With HISS, we obtain for Pt substituting for Al in MnAl (space group Pm-3m) (1 in 16) an electronic density of states near the Fermi level (within about 0.4 eV) of 0.265 states/eV per atom, a spin polarisation in the vicinity of the Fermi level of -42.92 %, a total spin magnetic moment of the cell of 60.78 Bohr magnetons and a largest local spin magnetic moment μ_spin of 4.023 Bohr magnetons.
With HSE06 hybrid DFT, we obtain for a 2D form of ordered Sb2S0.5Te2.5 an E_vac − E_CBM of 4.2 eV.
Calculations on Pt4SSe6Te (space group Cm) with r2SCAN+rVV10 yield a lattice constant a of 21.94 angstrom, a cell length b of 3.751 angstrom and a lattice constant c of 6.491 angstrom.
Calculations on a neutral S vacancy (site 3 of 3) in Mo3ReS6Te2 (space group Pmm2) (24-atom supercell, referenced to the pure elements) with r2SCAN meta-GGA (remark: doubtful: it includes the strain energy of another functional's geometry) yield an E_form of 3.2 eV.
With DFT-LDA, we obtain for a (110) film of WIr2Al (about 10 Å thick, with Ag for the outermost Al) an electronic density of states near the Fermi level (within about 0.2 eV) of 0.588 states/eV per atom.
Calculations on a (010)-oriented slab of CaNiAl (~8 Å thick, indexed on the ordered crystal's axes) with HSE06 hybrid DFT yield a vacuum work function of 3.0 eV.
Calculations on the (100) surface of HfTaAg (space group P4/nmm) (13.5 Å film) with r2SCAN+D3(BJ) yield a theoretical band-gap energy of 0.0 eV.
Calculations on Fe3Ni3Pt8In2 (space group Fmm2) with DFT (PBEsol) yield a total magnetic moment per atom of 0.8 μB/atom.
With r2SCAN meta-GGA, we obtain for Hf2Ta2C3 (space group C2/m) a lattice constant a of 10.82 angstrom, a cell length b of 3.225 angstrom, a lattice constant c of 5.485 angstrom, a calculated density of 13.48 g/cm^3, a mean NN distance of 2.192 angstrom and a conventional-cell β of 103.8 degrees.
With PBEsol+D3(BJ), we obtain for a (001) slab of monazite-type SrSeO4 (3.5 Å thin film) (remark: doubtful: it includes the strain energy of another functional's geometry) an E_surf of 0.5 J/m2.
With DFT-LDA, we obtain for a (11-20) slab of RbGdO2 (space group R-3m) (7.0 Å thin film) a largest local spin magnetic moment μ_spin of 6.829 Bohr magnetons.
With rev-vdW-DF2, we obtain for Au substituting for Ag in Pt3Ag (space group P-6m2) (1 in every 9 substituted) an electronic density of states near the Fermi level (within about 0.4 eV) of 1.150 states/eV per atom.